rhombohedral Ru2CoAl4 in R-3m
functional: LDA
electronic density of states near the Fermi level (within about 0.2 eV): 0.498 states/eV per atom

MgHfO3 in R32
functional: PET-OMAD-S (machine-learned potential)
bulk elastic modulus: 161 GPa

rhombohedral LuHI in R-3m
functional: r²SCAN
remark: doubtful: the average over energy may be far from the value at the Fermi level itself, and can even change the other way
electronic density of states near the Fermi level (within about 0.2 eV): 0.201 states/eV per atom

rhombohedral Al5P3BiSb in R3m, +1.8% shear strain between [1-100] and [0001]
functional: r²SCAN
nearest-neighbor distance averaged over all atoms: 2.454 Å
shortest Bi–neighbor distance in the first coordination shell: 2.623 Å
largest Bi–ligand distance in the first coordination shell: 2.724 Å

zinc-blende GaN in F-43m
functional: r2SCANh
computed bandgap: 2.8 eV
expt.: band gap 3.23 eV (zincblende, 298 K)

orthorhombic Ba2Pt2SnSbGe4 in Amm2
functional: HSE06
electronic density of states near the Fermi level (within about 0.2 eV): 0.302 states/eV per atom

Cu2AuZn3 in P4/mmm
functional: optB88-vdW
electronic density of states near the Fermi level (within about 0.2 eV): 0.245 states/eV per atom

tetragonal ZnMoPt6 in P4/mmm
functional: optB86b-vdW
formation energy: -0.3 eV per atom

rhombohedral Ta2V3Fe in R-3m
functional: r²SCAN
minimum optical phonon frequency ω_min at the Γ point (imaginary modes negative): 141.8 cm-1

hexagonal HfGaAl in P-6m2
functional: HSE06
remark: doubtful: it includes the strain energy of another functional's geometry
formation energy: -0.4 eV per atom

trigonal Pt5S3Se5Te2 in P3m1
functional: HSE06+D3(BJ)
remark: doubtful: it relaxed to a cell whose proportions differ from the given one's by over 8%
bulk elastic modulus: 69 GPa

MgCd2BeTe4 in Pm
functional: r²SCAN
static relative permittivity: 9

tetragonal LiCuHgSnS4 in I-4
functional: PBE0
computed bandgap: 2.2 eV

monoclinic Ga2Al2As3Sb in C2, -2% biaxial strain in the (001) plane
functional: r²SCAN
atomic volume: 24 Å³ per atom

CaHfSe3 in P-1
functional: HSE06
density: 5.493 g/cm3
nearest-neighbor distance averaged over all atoms: 2.714 Å
a-axis lattice constant: 6.509 Å
lattice constant b: 6.884 Å
cell parameter along the c axis: 7.160 Å
average distance from the Ca site to its 9 nearest neighbors: 3.406 Å

NbVO5 in Ama2, +3.6% biaxial strain in the (001) plane, other dimensions held
functional: r²SCAN
static relative permittivity: 15

orthorhombic Ti4Pt4Pb3Si in Amm2, on the lattice of Ti4Pt4Ge3Si
functional: DD-RSH-CAM
computed smallest valence-to-conduction band gap at the same k-point: 0.976 eV

orthorhombic Ti2MoAlN2 in Imm2, at 16 GPa
functional: r²SCAN
atomic volume: 11 Å³ per atom

cubic HfAuNiZn in F-43m
functional: HSE06
computed bandgap: 0.0 eV

CaNiZnSi2 in I-4m2
functional: HSE06
electronic density of states near the Fermi level (within about 0.2 eV): 0.276 states/eV per atom
GH: 59.52 GPa
E_VRH: 148.2 GPa
stiffness matrix element C11: 174.7 GPa
stiffness matrix element C12: 39.73 GPa
stiffness matrix element C13: 63.39 GPa

hexagonal YInS2 in P6_3/mmc
functional: PBEsol
stiffness matrix element C13: 29.76 GPa
stiffness matrix element C33: 97.33 GPa
stiffness matrix element C44: 24.77 GPa
Poisson's ratio νH in the Hill approximation: 0.266
polycrystalline P-wave velocity: 4.276 km s⁻¹
polycrystalline transverse sound velocity: 2.415 km s⁻¹

tetragonal VPd in P4/mmm
functional: HISS+SOC
remark: without LO-TO splitting
maximum zone-center phonon frequency (no LO-TO splitting): 259 cm-1

tetragonal Fe2RuGa3 in P4/mmm
functional: PBEsol+DMFT
maximum PM-phase persistent d-shell moment: 0.827 μB
max. instantaneous d moment: 1.871 μB
quasiparticle mass renormalization: 1.892

Sb3GaN2As2 in Cmm2, on the lattice of In3GaN2As2
functional: PBEsol
nearest-neighbor distance averaged over all atoms: 2.169 Å
Sb-site bond distance averaged over the first neighbor shell: 2.342 Å

orthorhombic InZnRhO4 in Imma
functional: r2SCAN+rVV10
electron effective mass m*: 0.51 m_e

trigonal Hf6N2O in P-31m, at 2.5 GPa
functional: PBEsol
minimum optical phonon frequency ω_min at the Γ point (imaginary modes negative): 99.89 cm-1

Ba2Zn3Ag in R-3m
functional: SevenNet-l3i5 (machine-learned potential)
minimum optical phonon frequency ω_min at the Γ point (imaginary modes negative): -62.26 cm-1

orthorhombic TaNbMo2P4 in Amm2
functional: PBEsol
elastic Debye temperature θD: 543.6 K

CsK2Rb2F5 in C2/m, -2% uniaxial strain along [001]
functional: PBEsol
remark: without LO-TO splitting
maximum zone-center phonon frequency (no LO-TO splitting): 243 cm-1

orthorhombic In4P3As in Amm2
functional: GFN1-xTB (tight binding)
atomic volume: 27 Å³ per atom

orthorhombic Sc2RuIr in Cmmm
functional: PBEsol+DMFT
maximum PM-phase persistent d-shell moment: 0.056 μB
max. instantaneous d moment: 1.421 μB
quasiparticle mass renormalization: 1.042

CsInCdBr6 in P312
functional: PBEsol
GH: 5.00 GPa
E_VRH: 13.38 GPa
stiffness matrix element C11: 25.54 GPa
stiffness matrix element C12: 12.81 GPa
stiffness matrix element C13: 9.66 GPa